DFT results

Crystal  Symmetry  Theory  Remark  ΔE_C* − ΔE_O* (RPBE) [eV]
Ni2GeSi  P21/m  RPBE  +2.51 eV on another face  3.14